{"formula": "MgTa2S4", "sg": "Imm2", "case": "at 8 GPa", "xc": "r2SCAN meta-GGA", "volume [Å³/atom]": 17.1}
{"formula": "Li3AgSc4Se8", "sg": "P-3m1", "case": "using the Li3AgLu4Se8 cell parameters", "xc": "mBEEF", "theoretical smallest direct gap [eV]": 1.478}
{"formula": "Ti2SiWC4", "sg": "P3m1", "xc": "MACE-MPA-0 (machine-learned potential)", "remark": "without LO-TO splitting", "highest zone-center phonon frequency [cm-1]": 662}
{"formula": "GeCl2F", "sg": "I4/mmm", "xc": "evGW@r2SCAN", "theoretical band gap [eV]": 3.44}
{"formula": "Ru2PtPdNi4", "sg": "Pmm2", "case": "+1% (010) biaxial strain", "xc": "DFT (PBEsol)", "density of states within about 0.2 eV of the Fermi level [states/eV per atom]": 1.742, "energy relative to the unstrained cell [meV/atom]": 2.220, "mean in-plane stress, positive in tension [GPa]": 2.909}
{"formula": "Co2Rh3Al3", "sg": "P4/mmm", "xc": "PET-OMat-S (machine-learned potential)", "remark": "without LO-TO splitting", "highest zone-center phonon frequency [cm-1]": 350}
{"formula": "Ca3CdO4", "sg": "Pmmm", "xc": "G0W0+BSE", "reflectance at 589 nm [%]": 12.19, "refractive index at 589 nm": 2.073}
{"formula": "Hf3Zr3CoBi2", "sg": "P-62m", "xc": "DFT-LDA", "formation energy [eV/atom]": -0.40}
{"formula": "Hg6S5Se", "sg": "P31m", "xc": "DFT (PBEsol)", "volume [Å³/atom]": 26.2}
{"formula": "NbTaAl", "sg": "P63/mmc", "xc": "PBEsol+DMFT", "theoretical band gap [eV]": 0.00}
{"formula": "Rh2AgGe", "sg": "Fm-3m", "xc": "BLYP", "density of states within about 0.4 eV of the Fermi level [states/eV per atom]": 0.597}
{"formula": "Zn2ScPN4", "sg": "I-4", "xc": "DFT (PBEsol)", "static dielectric constant": 11.5}
{"formula": "WPd3", "sg": "Pm-3n", "xc": "EAM (force field)", "remark": "without LO-TO splitting", "highest zone-center phonon frequency [cm-1]": 265}
{"formula": "Pt3SeS3Te2", "sg": "P3m1", "xc": "vdW-DF3-opt2", "remark": "doubtful: it includes the strain energy of another functional's geometry", "formation energy [eV/atom]": -0.38}
{"formula": "SnO", "sg": "Pca21", "lab value": "SnO (P4/nmm): band gap 0.7 eV", "xc": "HSE06 hybrid DFT", "theoretical band gap [eV]": 2.26}
{"formula": "Nb3B2", "sg": "P4/mbm", "case": "[110] axis strained uniaxially by +3%", "lab value": "unstrained Nb3B2 (P4/mbm): band gap 0 eV (metallic, no gap)", "xc": "WC", "theoretical band gap [eV]": 0.00}
{"formula": "MgHf3C", "sg": "Pm-3m", "xc": "PET-MAD-S 1.6 (machine-learned potential)", "lowest optical phonon at the zone centre (negative if imaginary) [cm⁻¹]": 127.1}
{"formula": "Ti2Se3", "sg": "R-3m", "case": "[11-20] axis strained uniaxially by +1%", "xc": "r2SCAN+rVV10", "lattice constant c [Å]": 26.98, "density [g/cm³]": 5.361, "mean distance to the nearest neighbour [Å]": 2.558, "shortest distance from Ti to its first shell of neighbours [Å]": 2.548, "longest distance from Ti to its first shell of neighbours [Å]": 2.603, "mean transverse strain [%]": -0.274}
{"formula": "ordered Sr0.5Ca0.5O", "sg": "R-3m", "xc": "PET-OMat-S+D3(BJ) (machine-learned potential)", "volume [Å³/atom]": 15.4}
{"formula": "Sc2GeO4", "sg": "Fd-3m", "case": "pressurized to 16 GPa", "xc": "HSE06 hybrid DFT", "theoretical smallest direct gap [eV]": 3.277}
{"formula": "cubic perovskite SrNbO3", "case": "+2% (001) biaxial strain", "xc": "DFT (PBEsol)", "density of states within about 0.2 eV of the Fermi level [states/eV per atom]": 0.248, "mean in-plane stress, positive in tension [GPa]": 7.232}
{"formula": "C14H14Cl2HgN2O", "sg": "P-1", "case": "pressurized to 3 GPa", "xc": "TASK", "theoretical band gap [eV]": 2.56}
{"formula": "Cr6FePt5", "sg": "Immm", "xc": "DFT (PBEsol)", "remark": "doubtful", "volume [Å³/atom]": 12.7}
{"formula": "C10H8Cl2CuI2N2", "sg": "P-1", "case": "[100] axis strained uniaxially by +1%", "xc": "r2SCAN+D3(BJ)", "net magnetic moment [μB/atom]": 0.04}